{"formula": "TiSi2", "sg": "Fddd", "case": "randomly placed Cr atoms on Ti sites, 2.9 per 100 lattice sites, or 9% of the Ti sites", "xc": "r2SCAN on PBEsol geometries", "density of states at the Fermi level [states/(eV atom)]": 0.29}
{"formula": "nickel", "sg": "Fm3̄m, no. 225", "case": "unsupported nanowire of diameter 0.46 nm with its axis along [110], made, periodic cell containing 4 atoms", "xc": "GGA-PBEsol", "density of states at the Fermi level [states/(eV atom)]": 2.70}
{"formula": "tantalum nitride", "sg": "Fm3̄m, no. 225", "case": "Cl randomly substituted for N, defect-to-lattice-site ratio 12.0:100, corresponding to 24% of the nitrogen positions", "xc": "LDA on PBEsol geometries", "remark": "the perfect host distorts too; the lattice partly rebuilt itself on relaxing; a cell changed shape, which a film might not allow; not fully relaxed", "density of states at the Fermi level [states/(eV atom)]": 0.36}
{"formula": "ruthenium aluminide", "sg": "Pm3̄m, no. 221", "case": "B atoms dispersed at random in the lattice interstices, 2.8 for every 100 atomic sites of the perfect crystal", "xc": "GGA-PBEsol", "density of states at the Fermi level [states/(eV atom)]": 0.72}
{"formula": "iridium", "sg": "Fm3̄m, no. 225", "case": "unsupported nanowire of diameter 2.04 nm with its axis along [100], made, periodic cell containing 88 atoms", "xc": "PBEsol on rescaled r2SCAN geometries", "density of states at the Fermi level [states/(eV atom)]": 1.12}
{"formula": "molybdenum", "sg": "Im3̄m, no. 229", "case": "Ir randomly substituted for Mo, 3.0 for every 100 atomic sites of the perfect crystal", "xc": "GGA-PBEsol", "density of states at the Fermi level [states/(eV atom)]": 0.69}
{"formula": "structurally amorphous Rh₆₅Ti₃₅", "case": "amorphized by a melt-quench cycle", "xc": "GGA-PBEsol", "remark": "one sample is partly crystalline; a learned potential made the glass", "density of states at the Fermi level [states/(eV atom)]": 0.68}
{"formula": "tantalum", "sg": "Im3̄m, no. 229", "case": "Hf randomly substituted for Ta, 3.0 for every 100 atomic sites of the perfect crystal", "xc": "r2SCAN on PBEsol geometries", "density of states at the Fermi level [states/(eV atom)]": 1.2}
{"formula": "nickel monoaluminide", "sg": "Pm3̄m, no. 221", "case": "Ir randomly substituted for Ni, defect-to-lattice-site ratio 2.8:100, corresponding to 6% of the nickel positions", "xc": "LDA on PBEsol geometries", "density of states at the Fermi level [states/(eV atom)]": 0.41}
{"formula": "osmium", "sg": "P6₃/mmc, no. 194", "case": "suspended (0001)-oriented film, 1.08 nm in thickness,, 5-atomic-layer slab, ordered N adsorption on the top side at a coverage of 7.7 × 10¹⁴ atoms/cm²", "xc": "r²SCAN", "density of states at the Fermi level (per atom of the conductor) [states/(eV atom)]": 0.774}
{"formula": "HfN", "sg": "Fm-3m", "case": "free-standing 0.48 nm thick (110) film, 3 atomic layers", "xc": "PBEsol on rescaled r2SCAN geometries", "density of states at the Fermi level [states/(eV atom)]": 0.493}
{"formula": "copper dialuminide", "sg": "I4/mcm, no. 140", "case": "Nb randomly substituted for Al, defect-to-lattice-site ratio 2.9:100, corresponding to 4% of the aluminum positions", "xc": "LDA on PBEsol geometries", "remark": "many defects may have changed form on relaxing", "density of states at the Fermi level [states/(eV atom)]": 0.34}
{"formula": "OsAl", "sg": "Pm-3m", "case": "free-standing 2.97 nm thick (110) film, 14 atomic layers", "xc": "PBEsol on rescaled r2SCAN geometries", "density of states at the Fermi level [states/(eV atom)]": 0.726}
{"formula": "NiSi", "sg": "Pnma", "case": "randomly placed Hf atoms on Si sites, 3.1 per 100 lattice sites, or 6% of the Si sites", "xc": "LDA on PBEsol geometries", "remark": "many defects may have changed form on relaxing", "density of states at the Fermi level [states/(eV atom)]": 0.30}
{"formula": "rhodium aluminide", "sg": "Pm3̄m, no. 221", "case": "suspended (111)-oriented film, 0.43 nm in thickness,, 5-layer slab, Al-terminated on both sides", "xc": "RPBE on rescaled r2SCAN geometries", "density of states at the Fermi level [states/(eV atom)]": 0.400}
{"formula": "cobalt monosilicide", "sg": "P2₁3, no. 198", "case": "suspended (100)-oriented film, 1.1 nm in thickness,, 20 atomic planes, top and bottom both Co/Si-terminated, each 0.87 Å from the next Co/Si layer inward as cut, ordered overlayer of 5.2 N adatoms per nm² on the upper surface", "xc": "RPBE on rescaled r2SCAN geometries", "remark": "functionals differ widely on its moments", "density of states at the Fermi level (per atom of the conductor) [states/(eV atom)]": 0.502}